Calculated properties

Task: estimate the r2SCAN meta-GGA result for β-quartz silicon dioxide (+1.5% uniaxial deformation along [1-100], cell otherwise fixed).
Answer: tension-positive uniaxial stress 3.182 GPa

Task: estimate the DFT (PBEsol) result for CrS₄Ta [Cmmm, no. 65].
Answer: net spin moment 0.44 Bohr magnetons per atom

Task: estimate the HSE06@PBE result for As₂Cl₁₂Cs₄Mg [R-3m, no. 166] (+0.5% equibiaxial strain in (10-10)).
Answer: calculated lowest direct bandgap 4.169 eV

Task: estimate the DFT (PBEsol) result for AgBi₂ [P6/mmm, no. 191].
Answer: formation energy from the elements 0.23 eV atom⁻¹

Q: What does rigid-ion Morse (force field) give for CaO₆Sn₂Sr [P4/mmm, no. 123] (remark: without LO-TO splitting)?
A: The ω_max(Γ) is 783 cm-1.

Task: estimate the DFT (PBE) result for Ge₃O₈Zr [C222, no. 21].
Answer: hole eff. mass (directional harmonic avg.) 3.103 m₀

Q: What does DFT (PBEsol) give for CHfMo₂N₂ [P-3m1, no. 164] (using the HfNb₂CN₂ cell parameters)?
A: The calculated band gap Eg is 0.00 eV.

Task: estimate the DFT (PBE) result for CN₂Nb₂Zr [I4/mmm, no. 139] (+1.5% equibiaxial strain in (110)).
Answer: N(E) within ~0.2 eV of EF 0.409 states/eV per atom